{"compound": "AuAlSb4O12", "space_group": "P2/m", "system": "+1.6% biaxial strain in the (010) plane", "method": "DFT (PBE)", "theoretical VBM–CBM gap [eV]": 0.00}
{"compound": "Ga3AlP4", "space_group": "P-4m2", "method": "DFT (PBEsol)", "theoretical VBM–CBM gap [eV]": 1.46}
{"compound": "Li2PbSn", "space_group": "P4/mmm", "method": "SCAN", "volume [Å3/atom]": 20.9}
{"compound": "TaNbO5", "space_group": "Pm, No. 6", "method": "DFT (r2SCAN)", "volume [Å3/atom]": 13.8}